When the dissociation of gaseous BCl(NH2)2 into BCl(NH2) and NH2 is calculated with B2GP-PLYP-D3(BJ)//ωB97X-D3(BJ) (remark: not checked against measurements), the BDE at 0 K is 5.45 eV.

When the gas-phase dissociation Cu(acac)(C2H4) → Cu(acac) + C2H4 (acac: acetylacetonato) is calculated with B2GP-PLYP-D3(BJ)//ωB97X-D3(BJ) (remark: not checked against measurements), the BDE at 0 K is 1.71 eV.

When the gas-phase dissociation N2H2 → NH + NH (parent molecule: diazene) is calculated with PBE0-D3(BJ)//ωB97X-D3(BJ) (remark: not checked against measurements), the BDE at 0 K is 5.07 eV.

When the gas-phase dissociation ReO3 → ReO2 + O is calculated with ωB97M-V//ωB97X-D3(BJ) (remark: not checked against measurements), the BDE at 0 K is 6.37 eV.

When the gas-phase bond fission of GaHF2 yielding GaHF + F is calculated with B2GP-PLYP-D3(BJ)//ωB97X-D3(BJ) (remark: not checked against measurements), the BDE at 0 K is 5.46 eV.

When the gas-phase dissociation NiMe → Ni + CH3 is calculated with r2SCAN-D4//ωB97X-D3(BJ) (remark: not checked against measurements; the double hybrid and the other functionals disagree; an electronic state is unsure), the BDE at 0 K is 2.41 eV.

We ran PBE0-D3(BJ)//ωB97X-D3(BJ) on the gas-phase bond fission of SnClBr yielding SnBr + Cl (remark: not checked against measurements) and found that its BDE at 0 K is 3.88 eV.

When the gas-phase dissociation Ta(allyl)Cl4 → TaCl4 + allyl is calculated with r2SCAN-D4//ωB97X-D3(BJ) (remark: not checked against measurements), the BDE at 0 K is 1.74 eV.

When the gas-phase dissociation SiH2(OMe2) → SiH2 + Me2O is calculated with PBE0-D3(BJ)//ωB97X-D3(BJ) (remark: not checked against measurements), the BDE at 0 K is 0.87 eV.

When the fragmentation of SiF into silicon and fluorine atoms in the vapor phase is calculated with ωB97M-V//ωB97X-D3(BJ) (remark: not checked against measurements), the BDE at 0 K is 6.13 eV.

When the dissociation of gaseous GeCl3(OAc) into GeCl3 and OAc is calculated with PBE0-D3(BJ)//ωB97X-D3(BJ) (remark: not checked against measurements), the BDE at 0 K is 3.50 eV.

We ran ωB97M-V//ωB97X-D3(BJ) on the gas-phase bond fission of ZrBr4 yielding ZrBr3 + Br (remark: not checked against measurements) and found that its BDE at 0 K is 4.06 eV.